compound  system  method  remark  result
ligand redistribution VCl₄(g) + BH₃(g) → VHCl₃(g) + BH₂Cl(g)  -  PBE0-D3(BJ)//ωB97X-D3(BJ)  not checked against measurements  ΔH of reaction at 298 K 32.4 kJ/mol
(101) face of low cristobalite (SiO₂) bearing 4.9 F atoms per nm²  etch step (*O)SiF3 + ClF3(g) → *OClF2 + SiF4(g) (ClF3 breaking the last Si-O back bond; once the site has reacted with 2 HF), 1.63 nm² surface cell  HSE06-D3(BJ)//r²SCAN+rVV10 with a CCSD(T) cluster correction  not checked against measurements; other bonds change too  overall reaction energy (isolated reactants to isolated products) -0.12 eV; reaction energy before product desorption (relative to isolated reactants) -0.36 eV
amorphous oxide of Ga and Zn in the atomic ratio 1:1  Ga atom (bonded to 3 O; to 4 O without the defect; 1.34 Å from the defect) at an O vacancy with one H 3.9 Å away (charge -1; as H on metal; the missing O was bonded to 3 Ga; the metals nearest to the vacant site are Ga at 1.3 Å, Ga at 1.5 Å, Zn at 1.8 Å, Zn at 3.2 Å and Zn at 3.3 Å)  DFT-r2SCAN  such values missed their lab check; a learned potential made the glass; metals trap two of the electrons  C_Q(⁷¹Ga) 18.4 MHz; electric field gradient asymmetry parameter 0.67
NH₃-facilitated water attack on cluster-modeled SiCN (Si(CH₃)₂(NH₂)-NHSiH₃) with Si-N bond rupture in an aqueous medium  with 3 extra explicit water molecules and 1 M etchant, via an associative route  PBE0-D3(BJ)/SMD//B3LYP-D4  this method missed its lab check; ωB97M-V's Si-N barriers are far below those from measured etch rates  Gibbs free energy barrier at 25 °C (largest rise from the reactants or any preceding minimum) 84.6 kJ/mol; log10(k_Eyring/s⁻¹) per bond at 25 °C with 1 mol/L etchant -2.0